Calculated properties

We ran r2SCAN+rVV10 on monoclinic PdS2 (palladium disulfide) (No. 12) (calculated at 300 K) and found that its κ_lat is 17 W/m·K, its lattice thermal conductivity κl in the absence of isotopic disorder is 17 W/m·K, its lattice thermal conductivity at a grain size of 100 nm is 11 W/m·K, its lattice thermal diffusivity αL is 8.6 mm²/s, its CV is 1.95 MJ/(m³ K) and its heat-capacity-weighted mean anharmonic linewidth relative to frequency (%) is 0.81. When Na3BiO4 (P2/c) (at 600 K) is calculated with r2SCAN, the phonon thermal conductivity along the a axis is 1.6 W/m·K, the LTC along the b-axis is 1.3 W/m·K and the κL,c is 1.8 W/m·K. We ran r2SCAN on monoclinic La(CN2)Br (No. 11) (calculated at 300 K) and found that its κ_lat is 3.8 W/m·K, its lattice thermal conductivity κl in the absence of isotopic disorder is 3.8 W/m·K, its lattice thermal conductivity at a grain size of 100 nm is 2.9 W/m·K, its lattice thermal diffusivity αL is 2.1 mm²/s, its CV is 1.82 MJ/(m³ K) and its heat-capacity-weighted mean anharmonic linewidth relative to frequency (%) is 1.8. When orthorhombic NdOF (neodymium oxide fluoride) (No. 62) (calculated at 300 K) is calculated with r2SCAN, the κ_lat is 2.3 W/m·K, the lattice thermal conductivity κl in the absence of isotopic disorder is 2.3 W/m·K, the lattice thermal conductivity at a grain size of 100 nm is 2.0 W/m·K, the lattice thermal diffusivity αL is 0.90 mm²/s, the CV is 2.54 MJ/(m³ K) and the heat-capacity-weighted mean anharmonic linewidth relative to frequency (%) is 3.9. When zircon-type LuVO4 (I41/amd) (at 600 K) is calculated with r2SCAN, the κ_lat is 3.5 W/m·K, the lattice thermal conductivity κl in the absence of isotopic disorder is 3.5 W/m·K, the lattice thermal conductivity at a grain size of 100 nm is 3.0 W/m·K, the lattice thermal diffusivity αL is 1.2 mm²/s, the CV is 2.95 MJ/(m³ K) and the heat-capacity-weighted mean anharmonic linewidth relative to frequency (%) is 4.8. We ran r2SCAN on rhombohedral Sr6CaSn(BO3)6 (No. 148) (calculated at 300 K) and found that its phonon thermal conductivity along the a axis is 1.6 W/m·K, its LTC along the b-axis is 1.6 W/m·K and its κL,c is 1.9 W/m·K. When orthorhombic Ba4AgAuO6 (No. 63) (calculated at 300 K) is calculated with r2SCAN, the κ_lat is 2.7 W/m·K, the lattice thermal conductivity κl in the absence of isotopic disorder is 2.7 W/m·K, the lattice thermal conductivity at a grain size of 100 nm is 1.9 W/m·K, the lattice thermal diffusivity αL is 1.4 mm²/s, the CV is 2.00 MJ/(m³ K) and the heat-capacity-weighted mean anharmonic linewidth relative to frequency (%) is 3.4. When rhombohedral SrCaTeSe (No. 160) (calculated at 600 K) is calculated with r2SCAN+rVV10, the phonon thermal conductivity along the a axis is 2.5 W/m·K, the LTC along the b-axis is 2.5 W/m·K and the κL,c is 2.8 W/m·K. When tetragonal Sr4BiAsO (No. 107) (calculated at 300 K) is calculated with r2SCAN+rVV10, the κ_lat is 1.9 W/m·K, the lattice thermal conductivity κl in the absence of isotopic disorder is 1.9 W/m·K, the lattice thermal conductivity at a grain size of 100 nm is 1.4 W/m·K, the lattice thermal diffusivity αL is 1.4 mm²/s, the CV is 1.34 MJ/(m³ K) and the heat-capacity-weighted mean anharmonic linewidth relative to frequency (%) is 2.9. When orthorhombic La2YSbO7 (No. 74) (calculated at 300 K) is calculated with r2SCAN, the phonon thermal conductivity along the a axis is 2.4 W/m·K, the LTC along the b-axis is 2.9 W/m·K and the κL,c is 2.5 W/m·K. When orthorhombic NiNb2O6 (nickel(II) niobate) (No. 60) (calculated at 600 K) is calculated with r2SCAN+U, the κ_lat is 3.5 W/m·K, the lattice thermal conductivity κl in the absence of isotopic disorder is 3.6 W/m·K, the lattice thermal conductivity at a grain size of 100 nm is 3.0 W/m·K, the lattice thermal diffusivity αL is 1.0 mm²/s, the CV is 3.40 MJ/(m³ K) and the heat-capacity-weighted mean anharmonic linewidth relative to frequency (%) is 4.1. We ran r2SCAN on monoclinic Cu2Ge3O8 (No. 12) (calculated at 300 K) and found that its κ_lat is 11 W/m·K, its lattice thermal conductivity κl in the absence of isotopic disorder is 11 W/m·K, its lattice thermal conductivity at a grain size of 100 nm is 6.4 W/m·K, its lattice thermal diffusivity αL is 3.7 mm²/s, its CV is 2.92 MJ/(m³ K) and its heat-capacity-weighted mean anharmonic linewidth relative to frequency (%) is 1.8.